DFT results

r2SCAN+U run on SmMn(SeO₃)₂Cl (#2) finished: ratio of bulk to shear moduli (K/G) = 1.93, longitudinal elastic wave velocity (vl) = 4.19 km s⁻¹, transverse acoustic velocity = 2.32 km s⁻¹, vm = 2.58 km s⁻¹, characteristic Debye temperature Θ = 306 K, amorphous limit of the lattice thermal conductivity = 0.78 W/mK
r2SCAN+U+rVV10 run on CeFeCl₆ (#12) finished: Vzz at the Fe nucleus = 20.0 ×10²¹ V/m², η of the EFG at Fe = 0.13
r2SCAN meta-GGA run on Co2IrGa3 (P4/mmm) finished: average partial charge on cobalt by Bader partitioning = -0.30 e, average partial charge on iridium by Bader partitioning = -0.95 e, average partial charge on gallium by Bader partitioning = 0.52 e
r2SCAN+rVV10 shifted to the HSE06 gap run on C₃H₈ClNO₂ (#14) finished: direct absorption onset at α = 1 μm⁻¹ = 6.13 eV, computed optical absorption onset relative to Eg = 0.19 eV, direct absorption onset at α = 10 μm⁻¹ = 6.32 eV, 589 nm absorption coefficient due to k-conserving transitions = 0.00 per μm, ideal PCE at 0.5 μm absorber thickness (direct transitions only) = 0.0 %
r2SCAN meta-GGA run on HfZrRh₂ (#63) finished: abs. cross section per particle volume (small sphere in water, 400–700 nm) = 14 μm²/μm³, abs. cross section per particle volume (small sphere in water, 700–1350 nm) = 4.7 μm²/μm³
r2SCAN meta-GGA run on Cu₇Zn₅ (#8) finished: N_3d(EF) of Cu in states/(eV·Cu atom) = 0.082, N_3d(EF) of Zn in states/(eV·Zn atom) = 0.007
r2SCAN meta-GGA run on CdTaO₃F (#11) finished: m* of holes at 2° from the normal to (001) = 6.2 m_e, mh* (∥ b) = 6.6 m_e, mh* (2° from a) = 8.8 m_e
r2SCAN+U run on BaMn₃(CO₃)₄ (#155) finished: average partial charge on barium by Bader partitioning = 1.67 e, average partial charge on manganese by Bader partitioning = 1.63 e, average partial charge on carbon by Bader partitioning = 2.36 e, average partial charge on oxygen by Bader partitioning = -1.33 e
r2SCAN+U+rVV10 shifted to the HSE06 gap run on Ni(NH₃)₂Cl₂ (#12) finished: direct absorption onset at α = 1 μm⁻¹ = 4.40 eV, computed optical absorption onset relative to Eg = 0.02 eV, direct absorption onset at α = 10 μm⁻¹ = 5.08 eV, 589 nm absorption coefficient due to k-conserving transitions = 0.00 per μm, ideal PCE at 0.5 μm absorber thickness (direct transitions only) = 0.0 %
r2SCAN meta-GGA run on Mn₄AlSiC₂ (#187) finished: interband ε2 at 0.5 eV = 34, interband ε2 at 0.75 eV = 34, interband ε2 at 1 eV = 26, interband ε2 at 1.25 eV = 22, interband ε2 at 1.5 eV = 21, interband ε2 at 2 eV = 26
r2SCAN meta-GGA run on PdIn6Ge2 (P-62m) finished: number of 4s electrons per germanium atom in filled states = 1.5, occupied Ge 4s band centre relative to EF = -8.01 eV, number of 4p electrons per germanium atom in filled states = 2.7, occupied Ge 4p band centre relative to EF = -3.12 eV
r2SCAN meta-GGA run on Rh4Pt3 (Imm2) finished: nearest-neighbour spacing d(Rh–Rh) = 2.63 angstrom, closest Rh–Pt contact distance = 2.70 angstrom, nearest-neighbour spacing d(Pt–Pt) = 2.73 angstrom
r2SCAN meta-GGA run on BiCuW₂O₈ (#2) finished: pressure derivative of the band gap = -36.7 meV/GPa, computed volume deformation potential of the band gap aV = 2.93 eV, computed logarithmic volume derivative of the minimum direct bandgap = 1.95 eV, bulk modulus (K) = 79.8 GPa
r2SCAN meta-GGA run on K₃Li₂PtF₉ (#164) finished: formation enthalpy = -2.64 eV per atom
r2SCAN meta-GGA run on Sc₄N₂Te₃ (#62) finished: mean atomic volume = 22.7 Å3/atom
r2SCAN meta-GGA run on MoRh₃Pt₁₂ (#123) finished: N_4d(EF) of Mo in states/(eV·Mo atom) = 1.36, N_4d(EF) of Rh in states/(eV·Rh atom) = 1.98, N_5d(EF) of Pt in states/(eV·Pt atom) = 1.15